| Crystal | Space group | Case | Theory | Remark | Result |
|---|---|---|---|---|---|
| YPd | #63 | - | LAK | not checked against measurements | ballistic conductance per area (across the (001) plane) 0.742 ×10¹⁵ S/m²; ballistic conductance per area (across the (100) plane) 0.577 ×10¹⁵ S/m²; ballistic conductance per area (across the (010) plane) 0.397 ×10¹⁵ S/m²; ballistic conductance per area (across the (110) plane) 0.577 ×10¹⁵ S/m²; ballistic conductance per area (across the (101) plane) 0.691 ×10¹⁵ S/m²; ballistic conductance per area (across the (011) plane) 0.697 ×10¹⁵ S/m² |
| amorphous Si3N4 with surface densities of 4.3 NH2 and 4.3 NH per nm² | - | MoCl5 adsorbed on a full inhibitor layer of CF3COOH (bound by CF3COOH + NH2* → C2O2F3* + NH3; 3.4 per nm²), 1.16 nm² cell | transition-state theory on r2SCAN+rVV10 | not checked against measurements; one patch of a glass that a learned potential made; the slab has a lower form; with estimated vibrations | Arrhenius activation energy of molecular desorption (400 °C) 0.56 eV; log10 of the prefactor of molecular desorption in s⁻¹ (400 °C) 16.5; log10 of the rate constant of molecular desorption in s⁻¹ (250 °C) 11.2; log10 of the rate constant of molecular desorption in s⁻¹ (400 °C) 12.4; log10 of the rate constant of molecular desorption in s⁻¹ (550 °C) 13.1 |
| Rh | #225 | substitutional Au dopant | PBEsol + defect scattering theory | - | residual resistivity in the dilute limit 1.38 μΩ cm per at.% |
| polar Pca2₁ ZrO2 containing Gd on 6.25% of cation sites together with compensating O-site vacancies on 1.56% of O sites | - | (111) film at -1% biaxial strain, one quasi-random Zr30Gd2O63 cell, uniform polarization reversal with the polar and spacer layers swapping roles | DFT (r2SCAN) | not checked against measurements | switching barrier 21.4 meV per formula unit; energy of the reversed state relative to the start, with the dopants left in place 8.6 meV per formula unit; spontaneous polarization (half the charge switched along c) 47.8 μC/cm² |
| amorphous InGaZnO4 with 6.9 OH per nm² | - | C atom (bonded to H, 2 C and Mg; C-C 1.42 Å, C-Mg 2.34 Å; one of 5 alike) of intact adsorbed MgCp2, coverage 0.86 per nm² | r2SCAN on r2SCAN+rVV10 geometries | one small patch, and a learned potential made the glass; the surface is metastable, as it has a lower form; partly dissociated, with a bond stretched by over 18%; a bond of the surface opens | Bader charge of C (ground state) -0.19 e; Bader charge of C (with the core hole, counting its charge) -1.29 e; adsorbate's gain of Bader electrons with the core hole (which overstates the charge transfer) 0.12; range of the initial-state C 1s shifts over the like atoms (highest less lowest) 0.10 eV |
| scandium-doped wurtzite GaN (16.7% of cation sites) | - | (0001) film at +2% biaxial strain, one quasi-random Ga40Sc8N48 cell | DFT (r2SCAN) | not checked against measurements | longitudinal sound speed along c at open circuit 7.30 km/s |
| diamond (C) | - | substitutional Cd dopant, charge +1, 3 unpaired electrons | r2SCAN + T-matrix | not checked against measurements; leaves out scattering by the defect's spin or reorientation | resonant phonon-scattering frequency 5.1 THz |
| pristine Mo(110) | - | ordered monolayer of the sulfonic acid C12H26O3S (R-SO3H → RSO3* + ½ H2, R = dodecyl), 4.77 molecules per nm², 1 per cell | r2SCAN+rVV10 on rev-vdW-DF2 geometries | not checked against measurements | reaction energy per molecule (from the uncoated surface and the gas, negative if favourable) -3.74 eV; work function of the uncoated surface 4.76 eV |